[r2SCAN] Sr2MgCu3Sn4 (P-4m2): interband ε2 at 3 eV = 15, interband ε2 at 5 eV = 5.4
[r2SCAN] Pd8SnAs2 (C2/m): interband ε2 at 3 eV = 9.5, interband ε2 at 5 eV = 6.7
[r2SCAN] CaCuAl (Pbcm): interband ε2 at 3 eV = 6.5, interband ε2 at 5 eV = 5.2
[r2SCAN] ZrRhP (P21/m): interband ε2 at 3 eV = 18, interband ε2 at 5 eV = 10
[r2SCAN] CaAu2Bi (Amm2): interband ε2 at 0.5 eV = 75, interband ε2 at 0.75 eV = 56, interband ε2 at 1 eV = 31, interband ε2 at 1.25 eV = 20, interband ε2 at 1.5 eV = 18, interband ε2 at 2 eV = 25
[r2SCAN] GdAg2 (I4/mmm): interband ε2 at 3 eV = 6.8, interband ε2 at 5 eV = 6.4
[r2SCAN] Y8C3OS4 (R-3m): interband ε2 at 0.5 eV = 5.7, interband ε2 at 0.75 eV = 1.3, interband ε2 at 1 eV = 0.75, interband ε2 at 1.25 eV = 0.50, interband ε2 at 1.5 eV = 0.75, interband ε2 at 2 eV = 4.5
[r2SCAN] Pd5AgTe (P4/mmm): interband ε2 at 0.5 eV = 49, interband ε2 at 0.75 eV = 47, interband ε2 at 1 eV = 47, interband ε2 at 1.25 eV = 31, interband ε2 at 1.5 eV = 22, interband ε2 at 2 eV = 19